Compound; System; Functional; Remark; Result
one Cu atom on free-standing graphene with a four-atom hole (one C and its three neighbours); -; RPBE on r²SCAN+rVV10 geometries; the same calculation in r2SCAN+rVV10 missed its lab check; "−ΔE_ads at the most stable site, relative to the free atom 1.19 eV; energy at the most stable site relative to an adatom on the pristine sheet -1.29 eV"
NbO⁻ + NH2 channel of dissociative attachment to NbO(NH2) in the gas phase; -; r²SCAN-D4//ωB97X-D3(BJ); not checked against measurements; 0 K thermochemical threshold energy 2.68 eV
amorphous InGaZnO4 of low density (5.24 g/cm³); "O atom (bonded to 3 In; 3.79 Å from the defect) at an O vacancy (charge 0; the missing O was bonded to 1 In and 2 Zn; nearest metals In at 1.7 Å, Zn at 1.7 Å, Zn at 2.9 Å, Ga at 3.1 Å and Ga at 3.3 Å)"; r2SCAN; "not checked against measurements; a learned potential made the glass; with the core hole its sign may differ"; "O 1s XPS binding energy shift (initial-state approximation) referenced to the mean of all O sites in the defect-free film -0.47 eV; initial-state O 1s core-level shift (CLS) from the same atom's binding energy in the pristine structure 0.03 eV"
InAs; Ni substituting for In (Ni_In), atoms exchanged with reservoirs of the pure elements; HSE06; "a hybrid suits this metal reservoir poorly; not checked against measurements"; "E_form (EF at midgap) 1.45 eV; ground-state defect charge for EF − EV = Eg/2 -1 e; E_form at the VBM (q = 0) 1.48 eV; E_form at the VBM (q = -1) 1.66 eV"